Simulation summary

Fe2 cluster adsorbed on monolayer MoSe₂ (adsorbed without reacting with the surface) was studied in HSE06+D3(BJ)//r2SCAN+rVV10 (remark: the same calculation in r2SCAN+rVV10 missed its lab check; rests on an intact structure that is metastable against reacting with the surface; the flat form isn't level), where its energy difference between heaped or upright and flat-lying structures (former minus latter) equals -0.01 eV.
An O atom (neighbours In at 2.03 Å (which has 4 O), In at 2.05 Å (4 O), In at 2.17 Å (6 O); 2.59 Å from the defect) at an O vacancy (charge +2; the missing O was bonded to 4 In; nearest metals In at 2.4 Å, In at 2.5 Å, In at 2.5 Å, In at 2.7 Å and Zn at 3.5 Å) in a-InZnO (In:Zn = 2:1) was studied in LAK with a full core hole on r2SCAN geometries (remark: such values missed their lab check; a learned potential made the glass), where its shift in the O K-edge absorption threshold with respect to the same atom without the defect equals -0.36 eV and its O K-edge absorption centroid shift relative to the same atom without the defect equals -0.15 eV.
A F_O-Mg_Al pair in theta-aluminum(III) oxide (charge -1, spin 1/2, on the O site with 3 Al at a mean 1.83 Å and the Al site with 6 O at a mean 1.93 Å, about C1 symmetry, nucleus: O with 4 Al at 1.80 to 1.98 Å, 1.8 Å from the atom with the most spin) was studied in hybrid DFT (HSE06) (remark: this charge is never the stable one), where its principal component of A(¹⁷O) with the smallest absolute value equals -73.2 MHz, its principal component of A(¹⁷O) with the second-largest magnitude equals -73.8 MHz, its largest-magnitude principal value of the ¹⁷O hyperfine tensor equals -89.1 MHz and its core-polarization contribution to the ¹⁷O isotropic hyperfine coupling constant equals 2.56 MHz.
thermal ALD of TiN on N/Ti-terminated TiN(100) from TiCpCl3, then H2, then NH3 (doses: 10 Pa for 2 s then 100 Pa for 10 s then 100 Pa for 10 s, with 5 s purges) was studied in a mean-field microkinetic model on optB88-vdW//rev-vdW-DF2 (worse than guessing on published processes) (remark: this model missed its lab check; the model lacks some of a nitride's states, so a lack of growth may be false; the model has no sink for the precursor's carbon, so any that stays limits growth; no growth of TiN, with solid C favoured; that may be false, as this functional puts deposition too far uphill), where its net N atom uptake per ALD cycle at 400 °C equals 0.077 atoms/nm² and its net Ti atom uptake per ALD cycle at 400 °C equals 0.077 atoms/nm².